Task: estimate the GGA-PBE result for BiSbO4 (Cmmm) (at 4 GPa).
Answer: longest O bond length in the first coordination shell 2.092 Å and change in cell volume -2.755 %